Computed values

[HSE06] In2O7Sn2 [C2/m, monoclinic]: calculated band gap = 2.93 eV
[PET-OMat-S (machine-learned potential)] ordered WS0.5Se0.5Te [P3m1, trigonal], neutral vacancy on the W sublattice (next to 3 S and 3 Se), 24-atom cell, chemical potentials of the pure elements (remark: doubtful: it includes the strain energy of another functional's geometry): defect formation energy = 4.32 eV
[r2SCAN] I6Li2Pd, two-dimensional structure: calculated widest gap near the Fermi level = 0.970 eV, calculated gap between filled and empty levels = 0.970 eV
[r2SCAN] tin(IV) sulfide (SnS2) [Fd-3m, cubic], S-site I, 1 out of 32 (remark: doubtful): substitution energy = 0.62 eV
[PBEsol+D3(BJ)] CaMgSbI, Bi substituting for Ca in a sheet, 1 in 8 (remark: doubtful): work function = 4.21 eV
[HSE06] NiSiZr [Imm2, orthorhombic], neutral C in an interstitial position, 24-atom supercell: density of states within about 0.4 eV of the Fermi level = 0.397 states/eV per atom
[r2SCAN+SOC] Ba2Ca3Sr2 [P-1, triclinic]: density of states within about 0.2 eV of the Fermi level = 1.253 states/eV per atom
[r2SCAN-L] S4Se2TiZr2 [Cm, monoclinic], two-dimensional structure, N = 2 layers: ionization potential = 5.99 eV
[MACE-MPA-0 (machine-learned potential)] Rb8Pt2As3P [Cm]: volume = 40.8 Å³ per atom
[HSE06] Sc3Si(0 0 1) [Pnma, orthorhombic], 8.4-Å-thick slab: density of states within about 0.2 eV of the Fermi level = 0.746 states/eV per atom
[optB86b-vdW] F2I2O6Sn [P2_1, monoclinic], neutral vacancy on the I sublattice (site 2 of 2), 44-atom cell, chemical potentials of the pure elements (remark: doubtful: it includes the strain energy of another functional's geometry): defect formation energy = 4.20 eV
[LDA] AlCu2Hf [P6_3/mmc, hexagonal], neutral Cu self-interstitial, 32-atom cell, chemical potentials of the pure elements (remark: doubtful: it includes the strain energy of another functional's geometry): defect formation energy = -0.19 eV
[r2SCAN+SOC] In2Zr(0 0 1) [I4_1/amd, tetragonal], 6.8-Å-thick slab: work function = 3.97 eV
[r2SCAN+SOC] C6HfTa5 [P4/mmm, tetragonal], neutral vacancy on the C sublattice (site 4 of 4), 48-atom cell, chemical potentials of the pure elements (remark: doubtful: it includes the strain energy of another functional's geometry): defect formation energy = 0.74 eV
[rev-vdW-DF2] Al5RhRu4, thin (110)-oriented layer, thickness ≈ 9 Å, indexed as {310} in the underlying cubic cell, Ga substituted for the outermost Al: work function = 4.54 eV
[TM] ZrMoO4 [I41/amd]: mean electron mass = 0.87 electron masses
[PBEsol] A15 Nb3Al [Pm-3n], Cr substituting for Nb, 1 in 24: density of states within about 0.4 eV of the Fermi level = 1.234 states/eV per atom, spin polarisation near the Fermi level = -2.11 %, net spin moment of the cell = 1.784 μB, largest spin moment on one atom = 1.083 μB
[HSE06] C4VWZr2, thin (11-20)-oriented layer, approximately 8 Å thick: calculated band gap = 0.00 eV
[PBEsol] WMo [Cmme], (010) surface, 6.7 Å film: surface energy = 3.42 J/m²
[PET-OMat-S (machine-learned potential)] Fe5GaIr6 [C2/m, monoclinic] (remark: not the ground state): bulk modulus = 326 GPa
[r2SCAN] IrNb2Rh [P4/mmm, tetragonal], Nb-site Ta, 1 out of 16: lattice constant a = 4.041 Å, lattice constant c = 3.854 Å, mean distance from the doped site to its 12 nearest neighbours = 2.818 Å, change in volume per atom = -0.001 %
[r2SCAN] HfW2 [P63/mmc], Mn substituting for W (6-fold site), 1 in 24: lattice constant a = 5.381 Å, lattice constant c = 8.625 Å, mean distance from the doped site to its 6 nearest neighbours = 2.614 Å, change in volume per atom = -0.981 %
[HISS] BiLaY(1 0 0) [P4/nmm, tetragonal], 4.6-Å-thick slab: work function = 3.02 eV
[r2SCAN] InScSe2 [R3m, rhombohedral]: energy of formation = -1.36 eV per atom
[PET-OMat-S (machine-learned potential)] HfNbSn [I4/mmm]: volume = 21.2 Å³ per atom
[PET-OMat-S (machine-learned potential)] As2Ga2InSb [Cm, monoclinic]: elastic Debye temperature = 258.7 K
[PBEsol] AuFe4V [F-43m, cubic], vanadium-site Hf, 1 out of 4 (remark: doubtful): density of states within about 0.4 eV of the Fermi level = 0.836 states/eV per atom, spin polarisation near the Fermi level = -14.62 %, net spin moment of the cell = 24.42 μB, largest spin moment on one atom = 1.805 μB
[r2SCAN] ordered CdGeP0.5As1.5 [C2, monoclinic]: lattice constant a = 12.58 Å, lattice constant b = 5.953 Å, lattice constant c = 5.911 Å
[HSE06] AlLa6Sb2(10-10) [P-62m, hexagonal], 22.0-Å-thick slab (remark: doubtful: it includes the strain energy of another functional's geometry): surface energy = 0.73 J/m²
[r2SCAN] As10BaGe7P2 [P-1, triclinic] (remark: doubtful): mean electron mass = 0.48 electron masses
[PBEsol] LiO8Sb3 [P2_1/c, monoclinic], Li-site Mg, 1 out of 4: substitution energy = -1.61 eV
[r2SCAN] Hg3Se4Sn [I-42m, tetragonal], Sn-site Cu, 1 out of 4: lattice constant a = 6.211 Å, lattice constant c = 12.47 Å, mean distance from the doped site to its 4 nearest neighbours = 2.421 Å, change in volume per atom = -4.710 %